First-principles data

r2SCAN+rVV10 gives As48Ga17Se35 glass (remark: a learned potential made the glass; the alloy has partly unmixed; this method failed its lab check; its conductivities tend to be low) a harmonic (Allen-Feldman) thermal conductivity at 600 K of 0.180 W/(m·K).
r2SCAN+rVV10 gives B–C–H glass (8 at.% B, 86 at.% C and 6 at.% H, 3.199 g/cc) (remark: a learned potential made the glass; the glass is under strong stress; this method failed its lab check; its conductivities tend to be low) a harmonic (Allen-Feldman) thermal conductivity at 100 K of 0.434 W/(m·K), a harmonic (Allen-Feldman) thermal conductivity at 150 K of 0.892 W/(m·K), a harmonic (Allen-Feldman) thermal conductivity at 200 K of 1.39 W/(m·K), a harmonic (Allen-Feldman) thermal conductivity at 250 K of 1.87 W/(m·K), a harmonic (Allen-Feldman) thermal conductivity at 400 K of 2.96 W/(m·K) and a harmonic (Allen-Feldman) thermal conductivity at 500 K of 3.40 W/(m·K).
r2SCAN+rVV10 gives amorphous Si80Mg20 oxynitride with 80% N (remark: a learned potential made the glass; this method failed its lab check; its conductivities tend to be low) a harmonic (Allen-Feldman) thermal conductivity at 600 K of 1.66 W/(m·K).
r2SCAN+rVV10 predicts that Si0.74Mg0.2P0.06O1.83 glass (remark: a learned potential made the glass; the cells have voids; this method failed its lab check; its conductivities tend to be low) has a harmonic (Allen-Feldman) thermal conductivity at 100 K of 0.465 W/(m·K), a harmonic (Allen-Feldman) thermal conductivity at 150 K of 0.646 W/(m·K), a harmonic (Allen-Feldman) thermal conductivity at 200 K of 0.770 W/(m·K), a harmonic (Allen-Feldman) thermal conductivity at 250 K of 0.858 W/(m·K), a harmonic (Allen-Feldman) thermal conductivity at 400 K of 1.01 W/(m·K) and a harmonic (Allen-Feldman) thermal conductivity at 500 K of 1.07 W/(m·K).